Computed values

CsNaPo (space group No. 129); PBEsol; transverse sound velocity vt of the polycrystalline aggregate 1.205 km s⁻¹; Debye temperature derived from elastic moduli 115.5 K
ZrPdSi (space group No. 189); HSE06; theoretical energy band gap 0.00 eV
Pd5P (space group Cmme); PBEsol; lowest optical phonon frequency at Γ (imaginary shown as negative) -108.5 1/cm
MgGeO₂ (space group No. 107); DD-RSH-CAM; theoretical energy band gap 3.38 eV
Au₈Mg₃ (space group No. 12); r2SCAN; formation energy -0.43 eV per atom
Si₂PN₃ (space group No. 4); evGW0@r2SCAN; theoretical energy band gap 3.10 eV
Ti₁₀PdPt (space group No. 12); PBEsol; Debye temperature derived from elastic moduli 312.6 K
InTlF₆ (space group No. 143); r2SCAN (remark: doubtful: it relaxed to a cell whose proportions differ from the given one's by over 8%); atomic volume 15.0 Å³ per atom
TaZn₇ (space group No. 225), +1.5% uniaxial strain along [111]; OFR2 (remark: doubtful); E_strain 0.894 meV per atom
VMn₂ (space group No. 227); WC; density of states within about 0.2 eV of the Fermi energy 1.770 states/eV per atom
C₂₅H₂₀BrNO₃ (space group No. 1); rVV10; cell length a 7.052 angstrom; unit cell dimension b 10.03 angstrom; unit-cell edge length c 15.94 angstrom; density 1.514 g/cc; mean nearest-neighbor separation 1.169 angstrom; shortest center-to-vertex distance in the H coordination polyhedron 1.084 angstrom
Hg₂Zn₂S₃Te (space group No. 160); Stillinger-Weber (force field); lowest optical phonon frequency at Γ (imaginary shown as negative) 33.46 1/cm
Sc3CoCu2Al3 (space group P-62m); vdW-DF; density of states within about 0.2 eV of the Fermi energy 0.932 states/eV per atom
AlAuF₆ (space group No. 148); PBEsol (remark: doubtful: a missing or small moment may come from starting with too little spin, or none); density of states within about 0.2 eV of the Fermi energy 1.243 states/eV per atom
Ti5W4Al (space group P4/mmm); r2SCAN; atomic volume 16.0 Å³ per atom
Ti3CrAl2C2 (space group P3m1); WC (remark: doubtful: it includes the strain energy of another functional's geometry); formation energy -0.63 eV per atom
HfZr3O8 (space group P1); PBEsol; atomic volume 11.1 Å³ per atom
Cs₂UO₄ (space group No. 65), +3% uniaxial strain along [100], other dimensions held; HSE06; theoretical energy band gap 3.93 eV
CaCo₅ (space group No. 191); PBEsol; total magnetic moment per atom 1.29 μ_B/atom
Bi2O2S (space group Pnnm); PBEsol+D3 (remark: doubtful); harmonic mean of the directional hole effective masses 0.719 m₀
Sr₂Co₂In (space group No. 71), spins ferromagnetic; r2SCAN+rVV10; theoretical energy band gap 0.00 eV
Ta₂WSnS₈ (space group No. 8); r2SCAN+D3(BJ); atomic volume 19.9 Å³ per atom
ordered TaSe₀.₇₅S₁.₂₅ (space group No. 160); HSE06+D3(BJ) (remark: doubtful: it includes the strain energy of another functional's geometry); relative energy taking the Cm atomic ordering with 58% unlike-species pairs as zero 1.941 meV per atom
Cs₃BiAs₆Se₁₂ (space group No. 147); HSE06; formation energy -0.52 eV per atom